DFT results

Q: What does HISS give for a Si vacancy near the interface of SiO2 on 4H-SiC(11-20) (3.8 Å into the 4H-SiC from interface 1, at a site bonded to 4 C) (remark: one site in one model; the same calculation in HSE06 missed its lab check)?
A: The ε(-1/-2) − E_VBM, 4H-SiC is 2.85 eV and the ε(-2/-3) − E_VBM, 4H-SiC is 3.33 eV.